Calculated properties

Te11Se in P1, neutral O interstitial, 36-atom cell by PBEsol => calculated maximum bandgap in the neighbourhood of the Fermi energy 0.260 eV, calculated electronic gap between occupied and empty levels 0.260 eV
SnSi5 in I-4m2, Sb substituting for Sn, 1 in 5 by PBE => calculated maximum bandgap in the neighbourhood of the Fermi energy 0.371 eV, calculated electronic gap between occupied and empty levels 0.000 eV
InAl5As6 in Cm by PW91 => calculated maximum bandgap in the neighbourhood of the Fermi energy 1.414 eV, calculated electronic gap between occupied and empty levels 1.414 eV
rhombohedral ordered Mg0.6Zn0.4O in R-3m by PBEsol => calculated maximum bandgap in the neighbourhood of the Fermi energy 2.350 eV, calculated electronic gap between occupied and empty levels 2.350 eV